formula  case  method  Te partial atomic charge (IAO) [e]  q_IAO(H₂PO₄ ligand) [e]  mean q_IAO per OH ligand [e]  maximum hydrogen IAO charge [e]
aqueous [Te(H₂PO₄)(OH)₃] complex  seesaw, singlet, ligand bound by 1 phosphoryl O, protonated at phosphoryl O ×2; ligand, in any protonation state: phosphate  ωB97M-V/SMD//B3LYP-D4 with no outer waters  2.16  -0.85  -0.44  0.426